Simulation summary

Cs6AlSb3 in P2_1/m / PBEsol / calculated lowest direct bandgap: 0.818 eV
ordered SrAg2Sn0.5Ge1.5 in P-4m2, neutral Ag vacancy (VAg) (site 2 of 3), 30 atoms per supercell, pure elements as reference / rev-vdW-DF2 (remark: doubtful: it includes the strain energy of another functional's geometry) / formation energy: 1.04 eV
Co3Cu2 in Cm, substitutional Pt impurity at the Cu site (PtCu) (next to 10 Co and 2 Cu), 1 out of 12 / PBEsol / energy of substitution: -0.57 eV
Sc6Rh5Ge in Immm, neutral Ge-on-Rh antisite (GeRh) (site 3 of 3), 24-atom simulation cell / HSE06 / density of states within about 0.4 eV of the Fermi energy: 0.408 states/eV per atom
CrGaSe3 in Cmc2_1, nanosheet, number of layers: 1 / HSE06 / total magnetic moment per atom: 0.60 μ_B/atom
K2RbAg3O6 in P2/m / PBEsol / calculated VBM–CBM gap: 0.67 eV
NaCl-type silver(I) chloride, substitutional Te impurity at the Cl site (TeCl), 3.7% Te-doped / PBEsol (remark: doubtful) / net spin magnetisation per cell: 0.987 Bohr magnetons / largest atomic spin magnetic moment: 0.170 Bohr magnetons
CdSn2Se2S in I4/mmm / LDA (remark: doubtful: it includes the strain energy of another functional's geometry) / E_mix (ref. CdSn2S3 and CdSn2Se3, both I4/mmm): 14.50 meV/atom
CrPt in P4/mmm / PBEsol (remark: not the ground state) / lattice parameter along the a axis: 2.631 Å / lattice parameter c: 3.805 Å / ρ_calc: 15.57 g/cm³ / avg. NN distance rNN: 2.631 Å / minimum nearest-neighbour distance: 2.631 Å
ordered Hf0.25Zr0.5Ti0.25O2 in C2/m, neutral Zr vacancy (VZr), 36-atom simulation cell / DD-r2SCANH (remark: doubtful) / calculated largest gap near EF: 2.833 eV
LaSb5O12 in R-3m, Sm substituting for La, 1 in 4 / PBEsol / net spin magnetisation per cell: 5 Bohr magnetons / largest atomic spin magnetic moment: 5.077 Bohr magnetons
L12 zirconium trialuminide in Pm-3m, (111) face, 9.4 Å slab / PBEsol / avg. NN distance rNN: 2.816 Å / distance between the top and bottom atomic planes of the slab: 7.429 Å / minimum nearest-neighbour distance: 2.772 Å
Ca10LiIn in P-1 / PET-OMat-S (machine-learned potential) / ΔHf: -0.06 eV per atom
TaMoCo4Pt2 in Amm2 / PBEsol+DMFT / maximum dynamically screened moment of a d shell in the paramagnetic state: 0.347 Bohr magnetons / largest equal-time local magnetic moment of any d shell: 1.790 Bohr magnetons
Mo2Ir5Pt in Amm2, neutral Mo vacancy (VMo) (site 1 of 2), 32-atom simulation cell / r²SCAN / density of states within about 0.4 eV of the Fermi energy: 0.626 states/eV per atom
Ni3Sn in I4/mmm, Bi substituting for Sn, 1 in 8 / r²SCAN / lattice parameter along the a axis: 3.769 Å / lattice parameter c: 7.143 Å / ⟨d⟩ from the doped site to its 12 NNs: 2.654 Å / relative change in mean atomic volume: 0.946 %